DFT results

compound & system & theory & remark & reaction energy ΔE for V_O (charge 0) + ½N$_{2}$ → filled site (charge -1) with E$_{F}$ at the conduction band minimum (negative if favourable) [eV] & reaction energy ΔE for V_O (charge +2) + ½N$_{2}$ → filled site (charge -1) with E$_{F}$ at the conduction band minimum (negative if favourable) [eV] \\
\hline
single N-for-O substitution in a low-density model of amorphous InGaZnO$_{4}$ at 4.75 g/cm³ & parent site O, CN = 3: Ga (1.82 Å), In (2.07 Å), In (2.17 Å) & HSE06 hybrid DFT & a learned potential made the glass; not checked against measurements, and a related check on crystals missed; one site in one model & 0.92 & -1.04 \\